Simulation summary

Calculations on the recoil ejection of MoO from the surface of monolayer MoS₂ with an areal density of 0.7 nm⁻² of O substituted on the S sublattice (collective kick of the MoO unit (shared ligands in) along the surface normal, outward, 5 Mo–S and 2 O–Mo bonds to the surface, Mo at −1.63 Å relative to the highest atom, 1.40 nm² cell, 0 K) with r2SCAN molecular dynamics (remark: not checked against measurements) yield an outward kinetic energy left to the MoO once it has escaped (estimated after a recoil of 19.47 eV) of 0.34 eV, an outward kinetic energy left to the MoO once it has escaped (estimated after a recoil of 20.54 eV) of 0.01 eV and an outward kinetic energy left to the MoOS2 once it has escaped (estimated after a recoil of 21.67 eV) of 1.17 eV.